At the MACE-MPA-0 (machine-learned potential) level, Cu₃OS₄Sr₂ [Imm2] shows a ΔEf of -0.94 eV per atom.
According to PBEsol, the S_P defect in P₂Rh₂Sr [I4/mmm] (1/10 substitution) has an average DOS within approximately ±0.4 eV of the Fermi level of 0.551 states/eV per atom.
At the optB88-vdW level, the neutral Teᵢ defect in Hf₃S₂Se₃Te [Cm] (27-site supercell, all Δμ = 0 relative to the elemental phases) (remark: doubtful: it includes the strain energy of another functional's geometry) shows a formation energy of 2.81 eV.
At the HISS level, the neutral V_Co defect in CCo₂FeSc [P4/mmm] (cell size N_atoms = 30) shows an average DOS within approximately ±0.4 eV of the Fermi level of 0.174 states/eV per atom, a spin polarization near EF of -23.95 %, a net spin magnetisation per cell of 30.13 μB and a highest spin moment of any atom of 2.794 μB.
At the r2SCAN level, the (010) facet of Cd₃PbS₄ [Cm] (film 6.3 angstroms in thickness) shows a calculated minimum direct energy gap of 2.181 eV.
According to r2SCAN, the neutral Pd_Ru defect in PdRuZr₄ [P4/mmm] (cell size N_atoms = 24) has an average DOS within approximately ±0.4 eV of the Fermi level of 0.743 states/eV per atom.
According to r2SCAN, Sc3PtZn3Si2 [P-62m] has an a of 6.571 Å, a c lattice constant of 4.045 Å, a calculated density of 6.392 g/cm³, a mean nearest-neighbour distance of 2.602 Å and a shortest nearest-neighbor distance of 2.516 Å.
According to HSE06, the (010) facet of As₃GaIn₄Sb₂ [Cm] (film 4.4 angstroms in thickness) has an electron affinity (EA) of 3.46 eV.
According to BEEF-vdW, the (112̄0) facet of AlCaGaIr [R3m] (film 17.1 angstroms in thickness) (remark: doubtful: it includes the strain energy of another functional's geometry) has a surface energy γ of 1.19 J m⁻².
At the PET-MAD-S 1.6 (machine-learned potential) level, BeZn3SeS3 [R3m] shows a ΔEf of -1.02 eV per atom.
According to PET-MAD-S 1.6 (machine-learned potential), C₄Ta₂TiW [I4̄m2] has a ΔEf of -0.62 eV per atom.
According to EAM (force field), the (001) facet of NiPt₃Ta [C2/c] (film 8.9 angstroms in thickness) has a surface energy γ of 2.00 J m⁻².
At the r²SCAN+SOC level, Al₃BaGa₄ [P4/mmm] shows an average DOS within approximately ±0.4 eV of the Fermi level of 0.262 states/eV per atom.
At the r2SCAN level, vanadium incorporated on the Nb sublattice in Ge₈NbTi₃ [C222] (1/4 substitution) shows an average DOS within approximately ±0.4 eV of the Fermi level of 0.319 states/eV per atom.
According to r2SCAN, CsGaH₄ [Pnma] has an a of 10.02 Å, a lattice parameter b of 5.875 Å and a c lattice constant of 7.882 Å.
At the TASK level, MoSe₂Te₂W [C2/m] shows a calculated bandgap of 0.93 eV.